Simulation summary

BaCaAg2As2 (P-3m1), Au substituting for Ag, 1 in 8 / DFT (PBEsol) / calculated HOMO-LUMO gap: 0.000 eV